DFT results

a-HfO₂ with a surface OH coverage of 6.7 per nm², reaction O-H* + Hf(NMe2)4 → O-Hf(NMe2)3* + HNMe2 (Hf(NMe2)4 = tetrakis(dimethylamido)hafnium) at a full inhibitor layer of butyl(dimethylamino)dimethylsilane (bound by SiMe2(nBu)(NMe2) + H* → SiC6H15* + C2H7N; 2.5 per nm²), slab cell with a surface area of 1.19 nm²
functional: ωB97M-V//r2SCAN+rVV10
remark: not checked against measurements; a surface atom is drawn up, over an unknown barrier; an unconfirmed saddle; one patch of a glass that a learned potential made
transition-state energy referenced to the reactants at infinite separation: 1.81 eV
surface reaction barrier starting from the adsorbed state: 2.65 eV
increase in TS energy caused by the inhibitor, relative to the uninhibited surface, each at its best site: 3.94 eV

clean TiN(100), reaction Mo(CO)6 → Mo(CO)5* + CO* at a full inhibitor layer of benzenethiol (bound by PhSH → C6H5S* + ½ H2; 2.8 per nm²), less one molecule per cell,, in-plane cell area 1.78 nm², pressure of the gas 10 Pa
functional: transition-state theory on r2SCAN+rVV10
remark: not checked against measurements; the inhibitors move aside, over an unknown barrier; with estimated vibrations
log10 of the back-reaction rate constant in s⁻¹ at 250 °C: 4.7